With HSE06 on r2SCAN geometries, we obtain for a Zn atom (bonded to 4 O; to 5 O without the defect; 2.53 Å from the defect) at interstitial H (charge -1; as a hydroxyl; nearest metals In at 2.5 Å, Zn at 2.5 Å, In at 2.8 Å, Ga at 2.9 Å and In at 3.0 Å) in a-InGaZnO₄ at a low density of 4.75 g/cm³ (remark: such values missed their lab check; a learned potential made the glass; metals trap two of the electrons, and in HSE06 such forms are almost never as stable as charge +1) a ⁶⁷Zn quadrupole coupling constant (C_Q) of -22.1 MHz.